First-principles data

DFT (PBEsol) predicts that Pb4Nb2O9 (P-3m1) has a hole eff. mass (directional harmonic avg.) of 1.506 m_e.
BLYP predicts that rhombohedral Be$_{4}$CdS$_{5}$ (No. 160) has a hole eff. mass (directional harmonic avg.) of 0.738 m_e.
SCAN gives rhombohedral AgNaNb$_{2}$O$_{6}$ (No. 146) (remark: doubtful) a hole eff. mass (directional harmonic avg.) of 2.049 m_e.
WC gives rhombohedral ordered Cs$_{0.5}$Li$_{0.5}$Cl$_{0.5}$Br$_{0.5}$ (No. 160) (1.5 GPa) (remark: doubtful) a hole eff. mass (directional harmonic avg.) of 1.177 m_e.
DFT (PBE) predicts that cubic Hf$_{3}$O$_{8}$Sn (No. 221) has a hole eff. mass (directional harmonic avg.) of 1.335 m_e.
DFT (PBEsol) predicts that trigonal ordered ZnS$_{0.625}$Se$_{0.375}$ (No. 156) (ε_[1-100] = +1%, uniaxial) has a hole eff. mass (directional harmonic avg.) of 0.394 m_e, a total energy per atom referenced to zero strain of 0.482 meV/atom and a σ (uniaxial, tension positive) of 0.873 GPa.
DFT (PBEsol) predicts that ZrO2 (P21/c) (on the lattice of TiO2) (remark: doubtful) has a hole eff. mass (directional harmonic avg.) of 2.612 m_e.
DFT (PBE) gives orthorhombic Ba$_{5}$P$_{4}$ (No. 62) a hole eff. mass (directional harmonic avg.) of 0.619 m_e.
GFN1-xTB (tight binding) predicts that trigonal ordered CuCl$_{0.5}$Br$_{0.5}$ (No. 156) has a hole eff. mass (directional harmonic avg.) of 2.578 m_e, a Hill shear modulus of 12.04 GPa, a Young's modulus (Voigt–Reuss–Hill average) of 33.65 GPa, a C$_{11}$ of 71.11 GPa and a C$_{12}$ of 46.98 GPa.
DFT (PBE) predicts that hexagonal germanium dioxide (ε_[1-100] = +1.5%, uniaxial) (remark: doubtful) has a hole eff. mass (directional harmonic avg.) of 4.675 m_e.
DFT (PBEsol) gives orthorhombic Ba$_{2}$O$_{6}$ScTa (No. 25) (+3% axial strain along [100] at fixed cross-section) (remark: doubtful) a hole eff. mass (directional harmonic avg.) of 1.657 m_e.
DFT (PBEsol) predicts that orthorhombic Pb$_{2}$S$_{4}$Sn (No. 40) has a hole eff. mass (directional harmonic avg.) of 0.918 m_e.
DFT-LDA predicts that tetragonal GeO$_{2}$Pt (No. 99) (remark: doubtful) has a hole eff. mass (directional harmonic avg.) of 1.290 m_e.
DFT (PBEsol) gives monoclinic ordered Mg$_{0.5}$Cd$_{0.5}$Cu$_{2}$SiSe$_{4}$ (No. 6) ((001) biaxial strain, ε = +1%) a hole eff. mass (directional harmonic avg.) of 0.271 m_e, a total energy per atom referenced to zero strain of 1.436 meV/atom and an average in-plane stress (tensile positive) of 1.091 GPa.
DFT (PBEsol) predicts that cubic InF$_{3}$ (indium fluoride) (No. 221) (-3.6% (001) biaxial strain, out-of-plane dimension fixed) (remark: doubtful) has a hole eff. mass (directional harmonic avg.) of 0.836 m_e.
DFT (PBEsol) gives Ga6P5As (Cm) a hole eff. mass (directional harmonic avg.) of 0.187 m_e.
DFT (PBEsol) predicts that AgNaClBr (P3m1) (remark: doubtful) has a hole eff. mass (directional harmonic avg.) of 1.005 m_e.
DFT (PBE) predicts that tetragonal H$_{4}$Li$_{2}$Ni (No. 139) has a hole eff. mass (directional harmonic avg.) of 2.153 m_e, a Hill shear modulus of 14.41 GPa, a Young's modulus (Voigt–Reuss–Hill average) of 37.39 GPa, a C$_{11}$ of 90.73 GPa and a C$_{12}$ of 4.59 GPa.
DFT (PBE) predicts that sinoite (disilicon dinitride oxide) (ε_[100] = -1%, uniaxial) has a hole eff. mass (directional harmonic avg.) of 2.551 m_e, a total energy per atom referenced to zero strain of 1.122 meV/atom and a σ (uniaxial, tension positive) of -2.752 GPa.
DFT (PBE) predicts that monoclinic F$_{2}$LiMn$_{2}$N$_{2}$ (No. 8) ((001) biaxial strain, ε = +0.5%) (remark: not the ground state; doubtful: the gap is so narrow that the bands may be inverted) has a hole eff. mass (directional harmonic avg.) of 6.226 m_e.
PBE+D3(BJ) predicts that bayerite H3AlO3 (P21/c) (-1% biaxial strain in the (100) plane) (remark: doubtful) has a hole eff. mass (directional harmonic avg.) of 1.488 m_e.
DFT (PBE) gives orthorhombic InBr (indium(I) bromide) (No. 63) a hole eff. mass (directional harmonic avg.) of 0.321 m_e.
DFT (PBE) gives Zn4Sn2SiGeO12 (R3) (at 5 GPa) a hole eff. mass (directional harmonic avg.) of 2.623 m_e.
LAK gives monoclinic B$_{5}$N$_{6}$Sc (No. 8) a hole eff. mass (directional harmonic avg.) of 2.140 m_e.
revTPSS gives tetragonal Br$_{2}$FLi (No. 123) a hole eff. mass (directional harmonic avg.) of 1.041 m_e.
DFT-LDA predicts that Sr2AlNbO6 (P4/mmm) (-1% biaxial strain in the (100) plane) (remark: doubtful) has a hole eff. mass (directional harmonic avg.) of 1.216 m_e.
DFT (PBE) gives monoclinic Cu$_{7}$NaO$_{4}$ (No. 12) (remark: doubtful) a hole eff. mass (directional harmonic avg.) of 1.145 m_e.
DFT (PBE) gives tetragonal Cd$_{2}$Se$_{3}$Zn (No. 119) (+3% (001) biaxial strain, out-of-plane dimension fixed) a hole eff. mass (directional harmonic avg.) of 0.143 m_e, a total energy per atom referenced to zero strain of 13.73 meV/atom and an average in-plane stress (tensile positive) of 2.696 GPa.
r2SCAN meta-GGA gives Mg4SnSiO8 (F-43m) (+3% biaxial strain in the (001) plane, other dimensions held) (remark: doubtful) a hole eff. mass (directional harmonic avg.) of 3.385 m_e.
DFT (PBEsol) predicts that monoclinic ordered In$_{0.5}$Ga$_{1.5}$O$_{3}$ (No. 8) (remark: doubtful) has a hole eff. mass (directional harmonic avg.) of 0.601 m_e.
DFT-LDA predicts that 3R-molybdenum diselenide (No. 160) (+1.5% (0001) biaxial strain, out-of-plane dimension fixed) has a hole eff. mass (directional harmonic avg.) of 0.836 m_e, a total energy per atom referenced to zero strain of 6.123 meV/atom and an average in-plane stress (tensile positive) of 3.442 GPa. As measured, MoSe2 (phase not stated) has a hole mass of 0.75 m_e (monolayer, spin-resolved, heavier of two spin-split valence bands).
DFT (PBEsol) predicts that AlBNP (P3m1) has a hole eff. mass (directional harmonic avg.) of 0.393 m_e.